First-principles data

formula & space group & system & functional & remark & result \\
\hline
Cd1 Hf1 N2 & #166 & (0001) in-plane biaxial strain of +1.6%, no out-of-plane cell relaxation & DFT-r2SCAN & - & mean nearest-neighbour distance 2.300 angstrom; smallest first-neighbour distance of cadmium 2.491 angstrom; maximum first-shell bond length around cadmium 2.491 angstrom \\
O5 P1 Ta1 & #129 & - & DFT-HSE06 & - & a-axis length 6.455 angstrom; length of lattice vector c 4.008 angstrom; crystallographic density D_x 5.805 g cm⁻³; mean nearest-neighbour distance 1.604 angstrom \\
Ga2 Ge1 S1 & #122 & - & DFT-r2SCAN & doubtful: two programs disagree under PBEsol & directionally averaged lattice thermal conductivity κ_L at 300 K 9.802 W m⁻¹ K⁻¹; κ_L perpendicular to c at 300 K 9.841 W m⁻¹ K⁻¹; mean κ_lat of the monoisotopic crystal at T = 300 K 9.987 W m⁻¹ K⁻¹ \\
AsOF & P-1 & at 2 GPa & r2SCAN+D3(BJ) & - & maximum first-shell bond length around fluorine 1.776 angstrom; (V − V_0)/V_0 -10.01 % \\
ordered Mg₀.₄Zn₀.₆O & #119 & (001) in-plane biaxial strain of -3%, no out-of-plane cell relaxation & DFT-r2SCAN & - & mean nearest-neighbour distance 1.930 angstrom; smallest first-neighbour distance of zinc 1.939 angstrom; maximum first-shell bond length around zinc 1.943 angstrom \\
Hf4CoAl & I422 & - & DFT-PBEsol & - & bulk elastic modulus 130 GPa \\
Al2 N3 P3 Si2 Sr2 & #1 & - & BLYP & doubtful: it includes the strain energy of another functional's geometry & excess enthalpy over a mechanical mixture of P21 SrAlSiN₃ and P21 SrAlSiP₃ 99.72 meV/atom \\
ordered Ga₀.₂₅In₀.₇₅As & #10 & - & DFT (LDA) & - & electronic DOS in a window of about ±0.4 eV centered on the Fermi energy 0.441 states/eV per atom \\
ordered LaI₀.₅Br₂.₅ & #8 & - & HSE06+D3(BJ) & - & electron effective mass m* 0.94 mₑ \\
BaCu2O2 & I41/amd & +4.5% shear strain between [001] and [100] & SevenNet-0+D3(BJ) (machine-learned potential) & - & E(ε) − E(0) 2.062 meV/atom; shear stress 0.903 GPa \\
Ge2 Sn2 Sr1 & #164 & - & DFT-r2SCAN & - & phonon-limited in-plane resistivity ρ_ab at 300 K 23.69 μΩ·cm; ρ_c (phonon-limited, 300 K) 264.5 μΩ·cm; electron-phonon coupling constant λ 0.427; average distance an electron travels between collisions at 300 K 8.825 nm \\
Au1 Ir1 Se2 & #166 & - & DFT-PBEsol & - & electron effective mass m* 0.28 mₑ \\
Ga1 Y3 & #123 & - & MS2 & - & electronic DOS in a window of about ±0.2 eV centered on the Fermi energy 1.081 states/eV per atom; mean Fermi velocity ⟨v_F⟩ 2.464 10⁵ m/s \\
Be1 Cl3 Rb1 & #36 & - & r2SCAN-L & - & theoretical energy gap 5.9 eV \\
ordered In₀.₄Al₀.₆P & #119 & P = 1 GPa & DFT-PBEsol & without LO-TO splitting & highest-frequency Γ mode without LO–TO splitting 452 cm⁻¹ \\
Ba2Mg4Se5S & C2 & - & DFT-HSE06 & - & ΔH_f -1.7 eV atom⁻¹ \\